Simulation summary

Formula & Case & Theory & Remark & Result \\
\hline
clean NiSi(010) (Pnma setting, b the shortest axis) & I atom (in I2Ti; bonded to Ti, and to Ni of the surface; one of 2 alike) of reacted TiI4 (split into I2Ti (on Ni and Si), I (on Si) and I (on Ni)), adsorbate coverage of 0.89 per nm² & RPBE ΔSCF on r2SCAN+rVV10 geometries & its lab check passed, but had no case like this; the thin slab distorts; the surface is metastable, as it has a lower form; other products may be lower & I 3d5/2 core-level binding energy relative to E$_F$ (calibrated against one experimental peak) 619.24 eV \\
β-Si3N4(0001) with 6.0 NH2 and 6.0 NH per nm² & I atom (in I3Si; bonded to Si; one of 3 alike) of the adsorbed product of the step N-H* + SiI4 → N-SiI3* + HI, coverage 0.67 per nm² & HSE06 ΔSCF on r2SCAN+rVV10 geometries & its lab check passed, but had no case like this; the product may have lower forms & BE(I 3d5/2) relative to E$_{vac}$ of the surface prior to adsorption (single-line experimental calibration) 624.61 eV \\
fully NH-covered TiN(111), with NH on the N sites that continue the bulk lattice & I atom (no bond to the surface; accepting 3 H bonds from N; one of 2 alike) of reacted SiH2I2 (split into SiH2 (on N) and 2 × I (with no bond to the surface)), adsorbate coverage of 1.08 per nm² & RPBE ΔSCF on r2SCAN+rVV10 geometries & its lab check passed, but had no case like this; an idealized termination; other products may be lower; a charge-transfer final state, so the main line may lie higher & I 3d5/2 core-level binding energy relative to E$_F$ (calibrated against one experimental peak) 617.83 eV \\